{"formula": "α-quartz SiO2(0001) with 9.7 OH per nm², all in geminal Si(OH)2 pairs", "case": "etch step (*O)2SiF2 + H2O(g) → (*O)SiF2(OH) + *OH (H2O breaking the Si-O back bond), cell area 1.44 nm²", "xc": "r²SCAN+rVV10", "length of the newly formed Si-O bond in the product [angstrom]": 1.62, "length of the newly formed O-H bond in the product [angstrom]": 0.97}